First-principles data

| Crystal | System | Functional | Remark | Binding energy of F relative to an interstitial F 8.4 Å into the Si0.5Ge0.5, EF at the VBM of Si0.5Ge0.5 (positive = bound) [eV] | Binding energy (positive if bound) relative to interstitial F 8.4 Å into the Si0.5Ge0.5, Fermi level at mid-gap of Si0.5Ge0.5 [eV] | ΔEb (positive if bound) with respect to F_i 8.4 Å deep in the Si0.5Ge0.5, EF = E_CBM(Si0.5Ge0.5) [eV] |
|---|---|---|---|---|---|---|
| Si dangling bond (backed by one Ge, one O and one Si) with added F near the interface of SiO2 on Si0.5Ge0.5(001) strained to Si | d_int = 0.7 Å (in Si0.5Ge0.5, from interface #2) | r2SCAN | one site in one model; the site was built around H, so may be tight; a lower structure may be missing; not checked against measurements | 2.92 | 2.98 | 2.77 |